Computed values

| Formula | Symmetry | Case | Theory | Remark | Result |
|---|---|---|---|---|---|
| InGaNAs | No. 160 | neutral nitrogen self-interstitial (N_i), -1% biaxial strain in the (0001) plane of the ordered structure, 28-atom supercell | PBEsol | - | D(E) averaged from about 0.4 eV below to about 0.4 eV above EF 0.169 states/eV per atom |
| Sr2TiTaO6 | No. 123 | - | PBEsol | - | D(E) averaged from about 0.4 eV below to about 0.4 eV above EF 0.199 states/eV per atom |
| CrMoCN | P3m1 | Ti substituting for Mo, 1 in 9 | r2SCAN | doubtful | D(E) averaged from about 0.4 eV below to about 0.4 eV above EF 0.434 states/eV per atom |
| La2TiMoN4 | P-6m2 | - | PBEsol | - | D(E) averaged from about 0.4 eV below to about 0.4 eV above EF 0.254 states/eV per atom |
| hexagonal close-packed yttrium | - | - | PBEsol | - | D(E) averaged from about 0.4 eV below to about 0.4 eV above EF 1.654 states/eV per atom |
| MnFe | Pm-3m | - | LDA | - | D(E) averaged from about 0.4 eV below to about 0.4 eV above EF 1.416 states/eV per atom; DOS spin polarization near EF 45.83 %; largest atomic spin magnetic moment 1.569 μB |
| TaWSe2Te2 | No. 156 | (0001) biaxial strain, ε∥ = +2% | rev-vdW-DF2 | doubtful | D(E) averaged from about 0.4 eV below to about 0.4 eV above EF 0.410 states/eV per atom |
| TiBe3 | No. 71 | - | PBE | - | D(E) averaged from about 0.4 eV below to about 0.4 eV above EF 0.499 states/eV per atom; highest zone-center phonon frequency of the computed cell 599.1 1/cm; intraband plasma frequency ωp (isotropic average) 5.089 eV; directionally averaged resistivity–mean free path product 8.748 10⁻¹⁶ Ω m²; mixing energy relative to Be and Ti in the P63/mmc structure 158.5 meV/atom |
| Cu | Fm-3m | Pd substituting for Cu, 1 in 27 | PBEsol | - | D(E) averaged from about 0.4 eV below to about 0.4 eV above EF 0.278 states/eV per atom |
| Ca6Cu3Al19Sn2 | No. 1 | near configuration | r2SCAN | - | D(E) averaged from about 0.4 eV below to about 0.4 eV above EF 0.250 states/eV per atom |
| nickel | No. 166 | neutral nitrogen interstitial (N_i), biaxially strained by +1.6% in the (111) plane, cell of 27 atoms | PBE | - | D(E) averaged from about 0.4 eV below to about 0.4 eV above EF 1.516 states/eV per atom; DOS spin polarization near EF -62.25 %; total spin moment per cell 14.6 μB; largest atomic spin magnetic moment 0.697 μB |
| LaIrSi3 | No. 107 | neutral iridium on the silicon site (IrSi) (5-fold site), 25-atom host supercell | BLYP | - | D(E) averaged from about 0.4 eV below to about 0.4 eV above EF 0.352 states/eV per atom |
| Ta2NbN3 | No. 143 | substitutional antimony on the tantalum site (SbTa) (site 4 of 4), 25% Sb doping | PBEsol | - | D(E) averaged from about 0.4 eV below to about 0.4 eV above EF 0.296 states/eV per atom |
| ZrCuSiAs | No. 129 | neutral arsenic self-interstitial (As_i), 32-atom host supercell | r2SCAN+rVV10 | - | D(E) averaged from about 0.4 eV below to about 0.4 eV above EF 0.296 states/eV per atom |
| Ge2Si4C | No. 8 | substitutional gallium on the germanium site (GaGe) (next to 2 Ge and 2 Si), 12.5% Ga doping | r2SCAN | - | D(E) averaged from about 0.4 eV below to about 0.4 eV above EF 0.077 states/eV per atom |
| Ni2Cu3Al5 | Cm | Co substituting for Ni (12-fold site), 16.7% Co | optB88-vdW | - | D(E) averaged from about 0.4 eV below to about 0.4 eV above EF 0.320 states/eV per atom |
| LaRu2Si2 | I4/mmm | neutral Si-on-Ru antisite, 25-atom cell | LDA | - | D(E) averaged from about 0.4 eV below to about 0.4 eV above EF 0.580 states/eV per atom |
| Cu2Sb | P4/nmm | Au substituting for Cu (9-fold site), 1 in 16 | RPBE | - | D(E) averaged from about 0.4 eV below to about 0.4 eV above EF 0.293 states/eV per atom |
| TaV3Zr4C4N4 | No. 156 | - | PBE | - | D(E) averaged from about 0.4 eV below to about 0.4 eV above EF 0.633 states/eV per atom; DOS spin polarization near EF 1.04 %; largest atomic spin magnetic moment 0.345 μB |
| Zr3CN2 | No. 2 | substitutional phosphorus on the carbon site (PC), 1/4 substitution | PBE | - | D(E) averaged from about 0.4 eV below to about 0.4 eV above EF 0.310 states/eV per atom |
| Ni4MnCu3 | I4/mmm | - | PBEsol | doubtful | D(E) averaged from about 0.4 eV below to about 0.4 eV above EF 0.923 states/eV per atom; DOS spin polarization near EF -15.93 % |
| AlB2-type vanadium diboride | - | substitutional manganese on the vanadium site (Mn_V), 1/8 substitution | PBE+rVV10L | - | D(E) averaged from about 0.4 eV below to about 0.4 eV above EF 0.445 states/eV per atom; DOS spin polarization near EF 7.00 %; total spin moment per cell 1.995 μB; largest atomic spin magnetic moment 1.965 μB |
| Ge2SbGaTe5 | No. 156 | - | optB88-vdW | - | D(E) averaged from about 0.4 eV below to about 0.4 eV above EF 0.326 states/eV per atom |
| Hf5CN4 | R-3m | O substituting for N (site 1 of 2), 8.33% O | r2SCAN | - | D(E) averaged from about 0.4 eV below to about 0.4 eV above EF 0.267 states/eV per atom |